Q: What does PBE+U give for CoMg5O6 (C2/m, monoclinic)?
A: The energy of formation is -2.65 eV/atom.

Task: estimate the GGA-PBE result for BaMnO2 (P3_121, trigonal).
Answer: theoretical band gap 1.00 eV